formula	space group	system	theory	remark	frequency below which phonons contribute 50% of κ<sub>L</sub> [THz]	Λ<sub>ph</sub> at 50% cumulative κ<sub>ph</sub> [nm]
bixbyite indium oxide	Ia-3	Y atom occupying an In lattice site, 1 × 10²⁰ cm⁻³ defects in the +2 charge state on C2 indium sites, relaxation time approximation at 300 K, excluding phonon scattering by free carriers	HSE06 (partly with r²SCAN force constants) + T-matrix and Boltzmann transport	the same calculation in r2SCAN missed its lab check on dopants that give free carriers; the defect's scattering is probably a little low	1.4	110
Si (silicon)	-	substitutional Se, charge state 0, defect concentration 1×10²⁰ cm⁻³, T = 300 K, within the RTA	HSE06 (partly with r²SCAN force constants) + T-matrix and Boltzmann transport	the same calculation in r2SCAN missed its lab check; rough, as its electronic state depends on the k-points; the force constants are rough	1.3	2000